Computed values

r2SCAN+rVV10+SOC gives SnPb3Se2Te2 (Fmm2, No. 42) a formation energy from the elements of -0.42 eV/atom.
PBEsol gives FeRhSe2 (P-4m2) (remark: doubtful: it includes the strain energy of another functional's geometry) a formation energy from the elements of -0.17 eV/atom.
rSCAN predicts that NbMoAs4 (P2/m, No. 10) (remark: doubtful: it includes the strain energy of another functional's geometry) has a formation energy from the elements of -0.44 eV/atom.
r²SCAN gives MoW5Ir4Ni2 (Cm) a formation energy from the elements of -0.01 eV/atom.
r2SCAN+SOC gives Y2RuIn3 (P63/mmc, No. 194) (remark: doubtful: it includes the strain energy of another functional's geometry) a formation energy from the elements of -0.51 eV/atom.
LDA gives MoCr4 (I4/m) a formation energy from the elements of 0.07 eV/atom.
LDA predicts that a sheet of CrPO5 (P4/n, No. 85) (1 layer) (remark: doubtful: it includes the strain energy of another functional's geometry) has a formation energy from the elements of -2.15 eV/atom.
r2SCAN+D3(BJ)-ATM predicts that NbWSnS6 (Cm, No. 8) has a formation energy from the elements of -0.76 eV/atom.
rMS-RPBEl gives Sr3Fe2SnO9 (P-3m1, No. 164) (remark: doubtful: it includes the strain energy of another functional's geometry) a formation energy from the elements of -1.88 eV/atom.
MACE-MPA-0 (machine-learned potential) gives Ag2In3 (C2/m, No. 12) a formation energy from the elements of 0.00 eV/atom.
PBEsol+D3(BJ) predicts that Au2CuAgIn4Te8 (Amm2, No. 38) (remark: doubtful: it includes the strain energy of another functional's geometry) has a formation energy from the elements of -0.08 eV/atom.
PET-OMat-S (machine-learned potential) predicts that ScTi3 (Pmmn, No. 59) has a formation energy from the elements of 0.06 eV/atom.